Calculated properties

Task: estimate the AMSET (on r²SCAN's bands) result for BiTlP2Se6 (space group P2_1/c, #14) (wavelength: 355, thickness: 2000, diameter: 50, bias: 3, gap: HSE06, bands: semilocal).
Answer: electron drift mobility in the photodiode 4.1 cm2/V·s and hole drift mobility in the photodiode 7.5 cm2/V·s

Q: What does r²SCAN+rVV10 give for Zr4GaSe8 (space group R-3m, #166)?
A: The formation energy is -1.41 eV/atom.

Q: What does TASK give for GaZnPS (space group R3m, #160)?
A: The calculated offset of the lowest direct gap above the band gap from the TASK meta-GGA is 0.43 eV.

Q: What does r²SCAN give for the (112) facet of Ag3MgSc4 (space group Pmmm, #47)?
A: The WF is 3.76 eV.

Task: estimate the HSE result for AlInZnS4 (space group I-4, #82).
Answer: calculated electronic band gap 3.34 eV

Task: estimate the HSE result for defect chalcopyrite Ga2ZnTe4 (space group I-4, #82) (temperature: 300).
Answer: largest principal value of the lattice thermal conductivity tensor at room temperature (HSE06, phonon BTE) 5.99 W m-1 K-1, mean lattice contribution to the thermal conductivity at room temperature with all elements monoisotopic (Boltzmann equation, HSE06) 5.37 W m-1 K-1, HSE06-BTE ratio of four-phonon to total scattering for heat-conducting modes at room temperature 8.8 %, HSE06 BTE mean free path Λ_50 at 50% thermal conductivity accumulation at room temperature 95.3 nm, BTE-calculated a-axis lattice thermal conductivity κ_L at room temperature at the HSE06 level 4.88 W m-1 K-1 and b-axis lattice thermal conductivity at room temperature (HSE06, phonon BTE) 4.88 W m-1 K-1

Q: What does r²SCAN give for the (01-15) facet of AlPd3Ca2 (space group R-3m, #166)?
A: The γ_surf is 1.13 J m⁻².

Task: estimate the r²SCAN's bands fitted to HSE06's (with spin-orbit coupling) result for WTeS (space group P-3m1, #164).
Answer: SOC-included HSE06 gap of the input bands 0.71 eV

Task: estimate the r²SCAN result for the (10-2) facet of Cu5Pd4Sb (space group P-1, #2).
Answer: γ_surf 1.31 J m⁻²

Task: estimate the HSE result for Cs2TiCl6 (space group Fm-3m).
Answer: calculated lowest direct bandgap 3.59 eV

Task: estimate the r²SCAN result for the (021) facet of Re2La3O10 (space group C2/m, #12).
Answer: γ_surf 0.87 J m⁻²

Task: estimate the the Bethe-Salpeter equation (on r²SCAN's bands) result for Al2Nd4O9 (space group P2_1/c, #14).
Answer: BSE binding energy of the lowest singlet exciton 0.520 eV, E(S_1) − E(T_1) 50.5 meV, energy of the first non-dark singlet exciton relative to the lowest singlet 132 meV and first bright exciton energy above S_1 132 meV